Calculated properties

r2SCAN gives the (010) surface of InGaAlP3 (Imm2) (7.9 Å film) a theoretical band gap of 1.52 eV. r2SCAN predicts that In₂Ga₃AlSb₃As₃ (Cm, monoclinic) has an energy of mixing from In2Ga3AlAs6 and In2Ga3AlSb6 in the Cm structure of 25.43 meV/atom. LDA gives the (100) surface of orthorhombic MgGeN2 (Pna21) (8.2 Å film) an electron affinity of 3.59 eV. PBEsol predicts that Al₅GaAs₆ (P31m, trigonal) has a shear modulus (Hill average) of 38.30 GPa, a Young's modulus (Hill average) of 97.63 GPa and an energy of mixing from GaAs and AlAs in the P63mc structure of 1.585 meV/atom. MEAM (force field) gives Bh-ordered CoPt a lowest optical phonon at the zone centre (negative if imaginary) of 130.3 cm⁻¹. PBEsol gives a (100) slab of TiNiGeV (Pmn2₁, orthorhombic) (4.2 Å film) a surface energy of 1.91 J/m2. PBE gives a substitutional Fe impurity at the Co site (site 4 of 4) in Co₈GeSi₇ (R3, rhombohedral) (1 in 16) a theoretical gap between filled and empty levels of 0.000 eV. PBEsol predicts that the (11-20) surface of HfZr3 (P-6m2) (9.5 Å film) has a work function of 3.22 eV. PBEsol gives Ba2ZrTiO6 (P4/mmm) a volume of 13.6 Å³/atom. LDA gives a substitutional Pb impurity at the Sn site (next to 4 Sn) in SiSn (P3m1, trigonal) (1 in 12) a substitution energy of 0.39 eV. PBEsol gives a (100) slab of Mg₃H₂Cl₄ (I4/mmm, tetragonal) (7.3 Å film) a distance between the film's outermost nuclei of 7.532 Å and a shortest distance between two atoms of 1.810 Å. GFN1-xTB (tight binding) gives luzonite-type InGa₃P₄ a shear modulus (Hill average) of 35.16 GPa, a Young's modulus (Hill average) of 90.77 GPa, an energy of mixing from InP and GaP in the F-43m structure of -97.55 meV/atom, a Poisson's ratio (Hill average) of 0.291, a Vickers hardness (empirical estimate) of 5.310 GPa and a longitudinal speed of sound in a polycrystal of 5.446 km/s. PBEsol predicts that a (110) slab of D03 Mg₃La (10.5 Å film) has a work function of 3.58 eV. PET-OMat-S (machine-learned potential) predicts that a neutral N vacancy (next to 1 Ge and 3 Si) in GeSi5N8 (R-3m) (28-atom cell, from the pure elements) has a formation energy of 3.48 eV. LDA predicts that a neutral native S interstitial in Na₂H₆SeSO₁₀ (P1, triclinic) (40-atom cell) has a theoretical widest gap near the Fermi level of 2.701 eV and a theoretical gap between filled and empty levels of 2.701 eV. SevenNet-l3i5 (machine-learned potential) predicts that the (010) surface of HfZr2CN2 (Imm2) (9.1 Å film) has a surface energy of 1.40 J/m2. PBEsol predicts that a substitutional N impurity at the O site (next to 3 Cd and 1 Zn) in CdZn₂O₃ (P6₃mc, hexagonal) (1 in 18) (remark: doubtful: the moment doesn't fit the electron count, so bands are partly filled on this k-mesh) has a net spin moment of the cell of 1.102 μB and a largest spin moment on one atom of 0.470 μB. mBJ predicts that NaLiBi₂O₆ (R32, rhombohedral) (remark: doubtful) has a hole mass (harmonic mean over directions) of 3.667 m_e. PBE predicts that a neutral Mo-site vacancy (site 1 of 2) in WMo₃N₄ (P6̄m2, hexagonal) (32-atom cell) has a mean outward shift of the defect site's first shell of neighbours of 0.028 Å and a largest shift of a host atom of 0.182 Å. PBEsol predicts that Si₃SnC₂ (P321, trigonal) (remark: doubtful) has a mean electronic relative permittivity of 15.57 and a long-wavelength refractive index (mean over directions) of 3.946. PBE+D3(BJ) predicts that a neutral As-site vacancy in ZnSnAsSb (R3m, rhombohedral) (28-atom cell, from the pure elements) (remark: doubtful: it includes the strain energy of another functional's geometry) has a formation energy of 1.32 eV. r2SCAN+D3(BJ)-ATM predicts that a thin film exposing the (101̄1) face of sodium metaniobate (about 9 Å thick, with Se for the outermost O) has an electron affinity of 3.74 eV. PBE predicts that Al₄P₃As (R3m, rhombohedral) has a formation energy of -0.59 eV/atom. r2SCAN gives a (100) slab of ScNi₂Si₂ (I4/mmm, tetragonal) (7.6 Å film) a work function of 4.51 eV. PBE+D3(BJ) gives TaMoS2Se2 (P-6m2) (remark: doubtful) a density of states within about 0.4 eV of the Fermi level of 0.398 states/eV per atom. In the lab, bulk MgTiO3 (R-3) shows a band gap of 3.7 eV (298 K). PBEsol gives a (112̄0) slab of geikielite (magnesium titanium trioxide) (R3̄, rhombohedral) (10.2 Å film) a theoretical smallest direct gap of 2.843 eV. Experimentally, Ga2O3 (R-3c) has a band gap of 5.1 eV (α, corundum). optB86b-vdW predicts that corundum-type gallium sesquioxide has a theoretical band gap of 2.77 eV. PBEsol predicts that the (0001) surface of Sr3CrN3 (P63/m) (10.5 Å film) (remark: doubtful: it includes the strain energy of another functional's geometry) has a surface energy of 0.71 J/m2. LDA gives a (112̄0) slab of MgZn₂S₃ (P3m1, trigonal) (7.7 Å film) an ionization potential of 6.19 eV. SevenNet-l3i5 (machine-learned potential) gives SrLaCuBO₅ (P4bm, tetragonal) a volume of 12.8 Å³/atom. r2SCAN gives Ti₄Co₇Ge₆ (Im3̄m, cubic) (remark: doubtful) a density of states within about 0.4 eV of the Fermi level of 0.500 states/eV per atom. In experiments on WO3 (P21/c), the electron affinity is 6.4 eV. r2SCAN+rVV10 predicts that the (100) surface of tetragonal WO3 (P4/ncc) (10.5 Å film) has an electron affinity of 7.11 eV.